{"compound": "TiSi3O8", "space_group": "P3, No. 143", "system": "under 1.5 GPa pressure", "method": "rigid-ion Morse (force field)", "cell volume per atom [A^3/atom]": 17.6}